Simulation summary

DFT-r2SCAN gives the (101) surface of Zn2GeSe4 [I-42m] an ionization potential of 6.04 eV. DFT-r2SCAN predicts that the (0001) surface plane of Y3BiO6 (yttrium bismuth oxide) [R-3] has an ionization potential of 4.01 eV. r²SCAN+rVV10 predicts that the (10-1) surface plane of HfTi2O6 (hafnium titanium oxide) [C2/m] has an ionization potential of 7.25 eV. r²SCAN+rVV10 predicts that the (010) surface plane of AgC4N3 [Ima2] has an ionization potential of 6.19 eV.